Computed values

* MnB₂ (manganese diboride) (P6/mmm, hexagonal), Cᵢ⁰ center, supercell of 24 atoms: r²SCAN (remark: not the ground state) density of states within about 0.4 eV of the Fermi level 0.371 states/eV per atom, spin polarisation near the Fermi level 7.92 %, net spin moment of the cell 16.07 μB, largest spin moment on one atom 2.359 μB
* CoWP (cobalt tungsten phosphide) (Pnma, orthorhombic), (001)-oriented surface, film thickness 6.7 Å: r2SCAN+SOC work function 4.30 eV
* Ga4PAs3 (Amm2), neutral P interstitial, 32-atom cell, from the pure elements: MACE-MPA-0 (machine-learned potential) formation energy 2.41 eV
* hexagonal palladium silicide, Ge_Si center (site 1 of 2), 5.56% Ge substitution: GGA-PBEsol density of states within about 0.4 eV of the Fermi level 0.207 states/eV per atom